DFT results

formula; space group; method; hole mass (harmonic mean over directions) [m_e]; shear modulus (Hill average) [GPa]; Young's modulus (Hill average) [GPa]; elastic constant C11 [GPa]; elastic constant C12 [GPa]
Ga2AlAsSb2; P3m1; r2SCAN; 0.121; 37.66; 93.36; 116.6; 34.74